{"formula": "Sb3Te6Y", "sg": "P2_1/m", "xc": "r2SCAN meta-GGA", "elastic shear modulus [GPa]": 10, "tensile modulus [GPa]": 26}
{"formula": "Co8Ni", "sg": "I4/mmm", "xc": "r2SCAN+rVV10", "elastic shear modulus [GPa]": 106, "tensile modulus [GPa]": 273}
{"formula": "PtY2Zn", "sg": "P2_1/m", "xc": "r2SCAN meta-GGA", "elastic shear modulus [GPa]": 24, "tensile modulus [GPa]": 65}
{"formula": "As2In2ORb2", "sg": "C2/m", "xc": "r2SCAN+rVV10", "elastic shear modulus [GPa]": 20, "tensile modulus [GPa]": 50}
{"formula": "LaRuSi2", "sg": "P2_1/m", "xc": "r2SCAN meta-GGA", "elastic shear modulus [GPa]": 62, "tensile modulus [GPa]": 159}
{"formula": "Fe4Ni", "sg": "C2/m", "xc": "DFT (PBEsol)", "elastic shear modulus [GPa]": 140, "tensile modulus [GPa]": 345}
{"formula": "PrAu2Al", "sg": "Pnma", "xc": "r2SCAN meta-GGA", "elastic shear modulus [GPa]": 29, "tensile modulus [GPa]": 78}
{"formula": "Ti2VC3", "sg": "Immm", "xc": "r2SCAN meta-GGA", "elastic shear modulus [GPa]": 210, "tensile modulus [GPa]": 505}